Calculated properties

MgIn3 (Pm-3m) / r2SCAN / energy below which phonons contribute half of the electrical resistivity at 77 K: 6.8 meV
kesterite Cu2ZnSnSe4 (I-4), electrons / HSE06 with spin–orbit coupling / Seebeck coefficient at 600 K and a carrier concentration of 1e+18 cm⁻³: -304 uV/K / Seebeck coefficient at 600 K and a carrier concentration of 1e+19 cm⁻³: -141 uV/K / Seebeck coefficient at 600 K and a carrier concentration of 1e+20 cm⁻³: -93 uV/K